First-principles data

optB88-vdW//r²SCAN+rVV10 predicts that the reaction BuSH → SBu* + H* (by S-H scission, opening one of the surface's Si-O bonds; BuSH = butanethiol) on α-cristobalite SiO2(101) with 4.9 NH2 per nm² (1.63 nm² cell) (remark: r2SCAN+rVV10 missed its lab check on barriers; the slab has a lower form; the surface is metastable, as it has a lower form) has a transition-state energy relative to the adsorbed state of 1.98 eV and an apparent barrier (transition state vs. separated reactants) of 1.18 eV.

rev-vdW-DF2//r²SCAN+rVV10 predicts that the reaction MoCl5 → MoCl5* (between the inhibitors) at a full inhibitor layer of butylamine (bound by BuNH2 → C4H10N* + ½ H2; 5.9 per nm²) on bare molybdenum(110) (1.54 nm² surface unit cell) (remark: not checked against measurements; the adsorbed precursor is ionized, so this holds only at about one per cell; the inhibitors move aside, over an unknown barrier; the top may be a constrained point on the way into the layer) has a transition-state energy relative to the adsorbed state of 2.38 eV.

RPBE//r²SCAN+rVV10 predicts that the reaction Cl* + H* → HCl(g) (recombinative desorption) at the two atoms of one dimer (Si-Cl and Si-H) on H-precovered Si(001)-(2×1), reaction site excepted, with one As atom in the subsurface directly under the site (surface cell area 2.36 nm²) (remark: r2SCAN+rVV10 missed its lab check on barriers) has an activation energy E_a of 1.93 eV and a backward barrier from the adsorbed products of 0.24 eV.

rev-vdW-DF2//r²SCAN+rVV10 gives the reaction SiH2Cl2(g) → SiH2Cl* + Cl* (dissociative adsorption) at the two atoms of one dimer (bare Si and bare Si) on otherwise H-covered Si(001) with a (2×1) reconstruction (surface cell area 2.36 nm²) (remark: r2SCAN+rVV10 missed its lab check on barriers) a forward reaction barrier from the adsorbed state of 0.08 eV, an apparent activation energy (TS relative to the separated reactants) of -0.32 eV, a reverse barrier of 1.93 eV and an E_a,overall (largest energy increase from any state to a later one) of 0.08 eV.

rev-vdW-DF2//r²SCAN+rVV10 gives the ligand transfer O* + BBr3 → O-BBr2* + Br*, which hands Br to a top Mo atom (originally bonded to 6 O) on bare (010) face of alpha-phase MoO3 (surface unit cell of 1.29 nm²) (remark: not checked against measurements; a higher saddle may lie on the way; its electronic state is in doubt; the slab may be too thin) an intrinsic barrier from the adsorbed state of 0.51 eV and an E_a,overall (largest rise from any state to a later one) of 0.51 eV.

rev-vdW-DF2//r²SCAN+rVV10 predicts that the etch step (*N)3SiF + HF(g) → (*N)2SiF2 + *NH (HF breaking the Si-N back bond) on amorphous Si3N4 with 4.3 F and 4.3 NH per nm² (at the Si that starts bonded to F at 1.58, N at 1.73, N at 1.77 and N at 1.80 Å, whose 1.80 Å bond breaks, 1.16 nm² cell) (remark: r2SCAN+rVV10 missed its lab check on barriers; its edge-sharing tetrahedra may be unusually reactive; one patch of a glass that a learned potential made; one site of one small amorphous model; the surface is metastable, as it has a lower form) has a ΔE‡ relative to the adsorbed reactants of 0.97 eV, an E(TS) − E(separated reactants) of 0.50 eV and a reverse barrier of 2.30 eV.

ωB97M-V//r²SCAN+rVV10 gives the etch step CF4(g) → CF3 (on 1 O and 1 Sr) + F (on 4 Sr and 1 Ti) (CF4 breaking its C-F bond) on SrO termination of the clean tetragonal SrTiO3(001) surface (surface unit cell of 1.21 nm²) (remark: not checked against measurements) an intrinsic barrier from the adsorbed state of 1.70 eV, an energy of the transition state relative to the isolated reactants of 1.42 eV, a reverse barrier of 4.77 eV and an E_a,overall (largest rise from any state to a later one) of 1.70 eV.

HSE06-D3(BJ)//r²SCAN+rVV10 predicts that the etch step (*Ge)3GeCl + HF(g) → (*Ge)2GeClF + *GeH (HF breaking the Ge-Ge back bond) on Ge(111) with a single chlorine atom chemisorbed on each first-layer germanium atom (1.25 nm² supercell) (remark: r2SCAN+rVV10 missed its lab check on barriers) has a ΔE‡ relative to the adsorbed reactants of 2.57 eV, an E(TS) − E(separated reactants) of 2.43 eV and a reverse barrier of 1.28 eV.

optB88-vdW//r²SCAN+rVV10 predicts that the reaction aniline → C6H6N* + H* (by C-H scission) on bare ruthenium(0001) (1.01 nm² surface unit cell) (remark: r2SCAN+rVV10 missed its lab check on barriers) has a transition-state energy relative to the adsorbed state of 0.97 eV and an apparent barrier (transition state vs. separated reactants) of -1.78 eV.

rev-vdW-DF2//r²SCAN+rVV10 predicts that the reaction OH* + Hacac → acac* + H2O (Hacac = acetylacetone (enol)) on wurtzite CoO(0001) with 5.7 bridging OH per nm² (a model of cobalt's native oxide) (1.40 nm² cell) (remark: r2SCAN+rVV10 missed its lab check on barriers; this method nearly closes the oxide's gap) has a transition-state energy relative to the adsorbed state of 0.17 eV and an apparent barrier (transition state vs. separated reactants) of -0.42 eV.

RPBE//r²SCAN+rVV10 gives the reaction SiH3* → SiH2* + H* (decomposition of an adsorbed fragment; the group's H moves to a surface C atom that is bonded to its site) at two bonded surface atoms (Si-SiH3 and bare C) on 4H-SiC(11-20) that is otherwise covered with H (surface cell area 1.07 nm²) (remark: r2SCAN+rVV10 missed its lab check on barriers) an activation energy E_a of 1.13 eV and a reverse barrier of 1.64 eV.

rev-vdW-DF2//r²SCAN+rVV10 gives the reaction O-H* + MoOCl4 → O-MoOCl3* + HCl (first ligand exchange) on hydroxylated monoclinic HfO2(-111) surface with terminal and bridging OH densities of 2.3 and 2.3 nm⁻², respectively (surface cell area 1.31 nm²) (remark: r2SCAN+rVV10 missed its lab check on barriers; a lower path may exist) a forward reaction barrier from the adsorbed state of 0.65 eV, an apparent activation energy (TS relative to the separated reactants) of -0.69 eV and a backward barrier from the adsorbed products of 1.10 eV.

rev-vdW-DF2//r²SCAN+rVV10 predicts that the reaction [C2H5O]* + HfCp(NMe2)3 → NMe2* + [C2H5O]Hf(C5H5)(NMe2)2 (HfCp(NMe2)3 = (cyclopentadienyl)tris(dimethylamido)hafnium) at a full inhibitor layer of ethanol (bound by EtOH → C2H5O* + ½ H2; 6.7 per nm²), less one molecule per cell, on bare W(110) (1.48 nm² cell) (remark: not checked against measurements; a structure isn't fully relaxed; from a constrained structure, not a true saddle; its electronic state is in doubt; the reference layer relaxed to a lower form) has a transition-state energy relative to the adsorbed state of 4.28 eV.

rev-vdW-DF2//r²SCAN+rVV10 gives the reaction Ru(dmpd)2 → C14H21Ru* + H* (by C-H scission, on the surface's metal atoms; Ru(dmpd)2 = bis(2,4-dimethylpentadienyl)ruthenium) on bare cubic TaN(100), distorted (1.54 nm² surface unit cell) (remark: r2SCAN+rVV10 missed its lab check on barriers; includes a rearrangement of the surface; its electronic state is in doubt; other bonds change too; the adsorbed molecule has a nearly broken bond; the ideal slab's distortion is peculiar to this cell) a transition-state energy relative to the adsorbed state of 0.27 eV.

RPBE//r²SCAN+rVV10 gives the etch step HF(g) → F (on 3 Cu) + H (on 3 Cu) (HF breaking its H-F bond) on bare Cu(111) (0.88 nm² cell) (remark: not checked against measurements) an intrinsic barrier from the adsorbed state of 1.12 eV, an energy of the transition state relative to the isolated reactants of 1.13 eV and a reverse barrier of 0.91 eV.

optB88-vdW//r²SCAN+rVV10 gives the reaction SiMe2Cl2 → SiMe2Cl* + Cl* (SiMe2Cl2 = dichlorodimethylsilane) on clean TiN (100) facet (1.16 nm² surface unit cell) (remark: r2SCAN+rVV10 missed its lab check on barriers; a lower path may exist) a transition-state energy relative to the adsorbed state of 0.18 eV and an apparent barrier (transition state vs. separated reactants) of -1.26 eV.

r²SCAN+rVV10 gives the reaction [C4H12NSi]* + Mo(C6H6)2 → [C4H12NSi]Mo(C6H6)* + C6H6 at a full inhibitor layer of bis(dimethylamino)dimethylsilane (bound by SiMe2(NMe2)2 + H* → SiC4H12N* + C2H7N; 1.8 per nm²) on amorphous Al2O3 with 7.2 OH per nm² (1.11 nm² cell) (remark: not checked against measurements; from a constrained structure, not a true saddle; one patch of a glass that a learned potential made; the slab has a lower form; the true top may be higher) a transition-state energy relative to the adsorbed state of 2.41 eV.

r²SCAN on r²SCAN+rVV10 geometries predicts that the reaction Ta-O + NH3 → Ta-NH2 + H-O of one molecule with one Ta-O bond in amorphous Ta2O5 network (one site chosen for a low-lying TS, d(Ta–O) = 2.04 Å, ∠Ta–O–Ta = 159°, 6 O on the attacked Ta, 2 Ta on the leaving O) (remark: barely checked against measurements; a learned potential made the glass; other bonds change too; probably about 0.2 eV too low, to judge by coupled cluster on molecules; the search is unsure in glasses with a metal; the attacked bond doesn't fully break; a higher saddle may lie on the way) has an E_TS − E(lowest state of the molecule beside the bond) of 0.75 eV.

HSE06-D3(BJ)//r²SCAN+rVV10 gives the reaction TiCl4 → TiCl3* + Cl* on OH-terminated amorphous TiO2 (4.1 OH nm⁻²) (1.46 nm² surface unit cell) (remark: r2SCAN+rVV10 missed its lab check on barriers; one patch of a glass that a learned potential made; the adsorbed molecule has a nearly broken bond) a transition-state energy relative to the adsorbed state of 0.70 eV.

r²SCAN+rVV10 gives the reaction Ru(dmbd)(CO)3 → Ru(dmbd)(CO)2* + CO* (Ru(dmbd)(CO)3 = tricarbonyl(2,3-dimethylbutadiene)ruthenium) on bare C54 TiSi2(001) surface (1.57 nm² surface unit cell) (remark: this method missed its lab check on barriers; other bonds change too; the slab has a lower form) a transition-state energy relative to the adsorbed state of 0.53 eV and an apparent barrier (transition state vs. separated reactants) of -2.65 eV.

rev-vdW-DF2//r²SCAN+rVV10 gives the etch step (*Ge)(*GeH)(*Si)Si(OH) + H2O(g) → (*Ge)(*Si)Si(OH)2 + *GeH2 (H2O breaking the Si-Ge dimer bond) on Si0.5Ge0.5(100)-(2×1), with one H on each dimer atom (at the Si that starts bonded to O at 1.66, Si at 2.36, Ge at 2.40 and Ge at 2.46 Å, whose 2.46 Å bond breaks, 1.22 nm² cell) (remark: r2SCAN+rVV10 missed its lab check on barriers; one random arrangement of the alloy) a ΔE‡ relative to the adsorbed reactants of 1.11 eV, an E(TS) − E(separated reactants) of 0.68 eV and a reverse barrier of 1.60 eV.

r²SCAN+rVV10 gives the reaction O-H* + Mo(MeCp)(CO)2(NO) → O-Mo(CO)2(NO)* + MeCpH (Mo(MeCp)(CO)2(NO) = dicarbonyl(methylcyclopentadienyl)(nitrosyl)molybdenum) on Cu2O(100) with 5.6 bridging OH/nm² (model of native copper oxide) (1.43 nm² surface unit cell) (remark: this method missed its lab check on barriers) a transition-state energy relative to the adsorbed state of 1.14 eV and an apparent barrier (transition state vs. separated reactants) of 0.24 eV.

RPBE//r²SCAN+rVV10 gives the etch step HF(g) → F (on 1 W) + H (on 1 O) (HF splitting its H-F bond, starting over W and O) on clean monoclinic WO3(001) surface (surface unit cell of 1.08 nm²) (remark: not checked against measurements) an intrinsic barrier from the adsorbed state of 0.57 eV, an energy of the transition state relative to the isolated reactants of 0.45 eV and a reverse barrier of 0.12 eV.

PBE0-D3(BJ) on r²SCAN+rVV10 geometries predicts that the reaction Si-O + H2O → Si-OH + H-O of one molecule with one Si-O bond in amorphous CaMgSi2O6 network (at one 1.61 Å bond of the attacked SiO4 unit, selected for low transition-state energy, the leaving O bound to 1 Si and 3 Ca at 94°, 105° and 136° from the bond) (remark: barely checked against measurements; a learned potential made the glass; other bonds change too; probably about 0.2 eV too low, to judge by coupled cluster on molecules; the search is unsure in glasses with a metal; the highest of 2 saddles; includes the molecule's move from another atom, where it may react more easily; the attacked bond doesn't fully break) has an E_TS − E(lowest state of the molecule beside the bond) of 0.96 eV.